DFT results

Ag2SrS2 (C2/c, monoclinic) | HSE06 | mass density 5.186 g/cm3 | nearest-neighbor distance averaged over all atoms 2.616 angstrom | cell length a 4.770 angstrom | cell parameter along the b axis 15.72 angstrom | unit-cell parameter c 6.284 angstrom | ∠(a, c) of the conventional cell 92.57 °
AlMg5Ag4 (P4/mmm, tetragonal) | r2SCAN | mass density 5.300 g/cm3 | nearest-neighbor distance averaged over all atoms 2.856 angstrom | cell length a 3.244 angstrom | unit-cell parameter c 17.27 angstrom | average distance from the Mg site to its 12 nearest neighbors 2.996 angstrom
WV2Ge2 (P4/mbm, tetragonal) | r2SCAN | mass density 10.01 g/cm3 | nearest-neighbor distance averaged over all atoms 2.502 angstrom | cell length a 6.600 angstrom | unit-cell parameter c 3.282 angstrom | average distance from the V site to its 6 nearest neighbors 2.548 angstrom
SnNa2MgS4 (P-42m, tetragonal) | HSE06 | mass density 2.532 g/cm3 | nearest-neighbor distance averaged over all atoms 2.496 angstrom | cell length a 5.618 angstrom | unit-cell parameter c 6.590 angstrom | average distance from the Na site to its 4 nearest neighbors 2.738 angstrom
HfTi3C4 (Cmmm, orthorhombic) | r2SCAN | mass density 7.129 g/cm3 | nearest-neighbor distance averaged over all atoms 2.190 angstrom | cell length a 6.244 angstrom | cell parameter along the b axis 8.830 angstrom | unit-cell parameter c 3.128 angstrom | average distance from the Hf site to its 6 nearest neighbors 2.246 angstrom
VCaNO2 (I4/mcm, tetragonal) | r2SCAN | mass density 4.270 g/cm3 | nearest-neighbor distance averaged over all atoms 2.007 angstrom | cell length a 5.290 angstrom | unit-cell parameter c 7.615 angstrom | average distance from the V site to its 6 nearest neighbors 1.911 angstrom
GaSc6Si (P-6m2, hexagonal) | r2SCAN | mass density 3.726 g/cm3 | nearest-neighbor distance averaged over all atoms 2.983 angstrom | cell length a 6.209 angstrom | unit-cell parameter c 4.906 angstrom | average distance from the Sc site to its 12 nearest neighbors 3.079 angstrom
ZnCd2Mg2S5 (P1, triclinic), P1 ordering, 55% unlike pairs | HSE06 | mass density 3.581 g/cm3 | nearest-neighbor distance averaged over all atoms 2.425 angstrom | cell length a 6.967 angstrom | cell parameter along the b axis 8.079 angstrom | unit-cell parameter c 9.000 angstrom